[r²SCAN+rVV10] amorphous Al2O3 with 7.2 OH per nm², reaction O-H* + MoO2Br2 → O-MoO2Br* + HBr, 1.11 nm² cell (remark: one patch of a glass that a learned potential made; other bonds change too; the slab has a lower form): bond distance of the new Mo-O bond in the final state = 1.79 Å
[r²SCAN ΔSCF] orthorhombic Hf0.5Zr0.5O2 sandwiched between W(001) electrodes, mean line of the regular W atoms inside the electrode in a stack (remark: one small model of the interface): W 4f7/2 binding energy relative to the Fermi level, calibrated to one measured line = 30.96 eV